Calculated properties

| Formula | Symmetry | Case | Method | Remark | Surface energy γ [J/m2] |
|---|---|---|---|---|---|
| trigonal MgCdZnSe3 (11-20) surface | P3m1 | 6.2 Å thin film | HISS | doubtful: it includes the strain energy of another functional's geometry | 0.44 |
| Cd2Zn3S3Se2 | Imm2 | (100) surface, 4.0 Å film | HSEsol+SOC | doubtful: it includes the strain energy of another functional's geometry | 0.36 |
| Ta3W2Mo3 | Immm | (010) surface, 11.2 Å film | r²SCAN | - | 3.10 |
| orthorhombic BaAuGa2 (001) surface | Cmcm | 10.8 Å thin film | WC | doubtful: it includes the strain energy of another functional's geometry | 0.90 |